Within DFT (r2SCAN), SrCaZnP2 [Cmc2_1] (remark: signs depend on the cell's orientation) is found to have an electronic EO coefficient r23^el of -1.38 pm/V, an electronic EO coefficient r42^el of -1.36 pm/V, an electronic EO coefficient r51^el of -0.62 pm/V, an electronic EO coefficient r33^el of 0.23 pm/V and an electronic EO coefficient r13^el of -0.57 pm/V.
CeMnAsO [P4/nmm] (at a temperature of 300 K) was studied in DFT (r2SCAN), where its cubic anharmonic force as a percentage of the harmonic force at classical thermal displacements equals 17, its percentage contribution of four-phonon processes to the scattering of heat-carrying phonons equals 8 and its wave-like tunneling share of κL in percent equals 1.
BiCoSeO6 [P-31c] (at a temperature of 600 K) was studied in r2SCAN+U, where its lattice thermal conductivity κL equals 3.9 W m⁻¹ K⁻¹, its isotope-pure lattice thermal conductivity (LTC) equals 4.0 W m⁻¹ K⁻¹, its lattice thermal conductivity κL for 100 nm grains equals 3.5 W m⁻¹ K⁻¹, its lattice thermal diffusivity equals 1.2 mm²/s, its volumetric heat capacity at constant volume equals 3.26 MJ/(m³ K) and its specific-heat-weighted anharmonic phonon linewidth in percent of frequency equals 2.2.
CaMn3O(PO4)3 [P21/m] (at 300 K) was studied in r2SCAN+U, where its phonon frequency below which 50% of the heat is carried equals 77 cm⁻¹ and its phonon frequency below which 90% of the heat is carried equals 370 cm⁻¹.
Within r2SCAN + SOC, mobile holes (h⁺) in Ag2HgSiSe3S [Cm] (remark: The undoped crystal's own electrons and holes change the coefficient by 10 μV/K or more up to 10¹⁸ per cm³ at 600 K and up to 10¹⁹ at 900 K, and the second set's often at heavier doping and lower temperature too. Those values, of which some even have their sign reversed, hang on the gap, and on giving electrons and holes the same relaxation time. r2SCAN usually makes a gap too narrow. HSE06 gives these bands a gap of 1.21 eV) is found to have a thermoelectric power at 900 K and a carrier density of 1e+18 cm⁻³ of -84 μV K⁻¹, a thermoelectric power at 900 K and a carrier density of 1e+19 cm⁻³ of 459 μV K⁻¹, a thermoelectric power at 900 K and a carrier density of 1e+20 cm⁻³ of 315 μV K⁻¹ and a thermoelectric power at 900 K and a carrier density of 1e+21 cm⁻³ of 144 μV K⁻¹.
Within r2SCAN+U, Sr9Ni7O21 [R-3c] (at a temperature of 300 K) is found to have a lattice contribution to the thermal conductivity parallel to a of 1.4 W m⁻¹ K⁻¹, a lattice thermal conductivity along the b axis of 1.4 W m⁻¹ K⁻¹ and a phonon thermal conductivity parallel to c of 1.6 W m⁻¹ K⁻¹.
Within DFT (r2SCAN), Sr2Cu(AsO4)2 [C2/m] (at 300 K) is found to have a median mean free path (MFP) of heat-conducting phonons of 8.0 nm, a median heat-carrier speed of 2.4 km/s and a median lifetime of heat-carrying phonons of 3.0 ps.
NiSnF4 [P-1] (at a temperature of 300 K) was studied in r2SCAN+U, where its cubic anharmonic force as a percentage of the harmonic force at classical thermal displacements equals 20, its percentage contribution of four-phonon processes to the scattering of heat-carrying phonons equals 23 and its wave-like tunneling share of κL in percent equals 36.
ScGeTaO6 [P4_2nm] (at a temperature of 300 K) was studied in DFT (r2SCAN), where its median mean free path (MFP) of heat-conducting phonons equals 60 nm, its median heat-carrier speed equals 3.5 km/s and its median lifetime of heat-carrying phonons equals 12 ps.
Ba7Ir(BO3)6 [R-3] was studied in DFT (r2SCAN), where its average vibrational frequency of the barium atoms equals 100 cm⁻¹, its average vibrational frequency of the iridium atoms equals 183 cm⁻¹, its average vibrational frequency of the boron atoms equals 874 cm⁻¹ and its average vibrational frequency of the oxygen atoms equals 454 cm⁻¹.
ordered Hf0.5Zr0.5O2 [I4_1md] was studied in DFT (r2SCAN), where its enthalpy of formation equals -3.73 eV/atom.
Within r2SCAN+rVV10, AgZnInTe3 [Cm] is found to have an average vibrational frequency of the silver atoms of 81 cm⁻¹, an average vibrational frequency of the zinc atoms of 134 cm⁻¹, an average vibrational frequency of the indium atoms of 116 cm⁻¹ and an average vibrational frequency of the tellurium atoms of 110 cm⁻¹.